DFT results

Calculations on Mg₂PtLa₆ [No. 189] with r2SCAN meta-GGA yield a density of states within about 0.4 eV of the Fermi energy of 1.086 states/eV per atom. With AM05, we obtain for Bi₂AgPt [No. 164] a density of states within about 0.4 eV of the Fermi energy of 0.383 states/eV per atom.